Simulation summary

We ran HISS on H interstitial near the amorphous HfO2/amorphous InGaZn4O7 interface (3.4 Å deep in the amorphous InGaZn4O7 measured from interface #1, number of bonds: 1 to O for charge +1 e, 2 to Zn for charge -1 e) (remark: one site in one model; one charge is only metastable; the glass itself may hold the carrier; the same calculation in HSE06 missed its lab check) and found that its thermodynamic charge-state transition energy (+1/-1) measured from the valence band top of amorphous InGaZn4O7 is 4.02 eV.

We ran r²SCAN on an O vacancy with added H and F near the interface of amorphous Al2O3 on amorphous InGaZn4O7 (0.2 Å into the amorphous Al2O3 from interface 1) (remark: one site in one model; one charge is only metastable; the same calculation in HSE06 missed its lab check) and found that its thermodynamic charge-state transition energy (+2/+1) measured from the valence band top of amorphous InGaZn4O7 is 3.54 eV and its thermodynamic charge-state transition energy (+2/0) measured from the valence band top of amorphous InGaZn4O7 is 1.86 eV.